First-principles data

| Formula | Space group | System | Theory | Mean radial shift ⟨Δr⟩ of the defect's first neighbours (negative if inward) [Å] | Largest displacement of a host atom [Å] |
|---|---|---|---|---|---|
| Mn2Ni5Pt | P4/mmm | v_Ni^× (next to 4 Mn and 8 Ni), 32 atoms per supercell | PBEsol | -0.018 | 0.043 |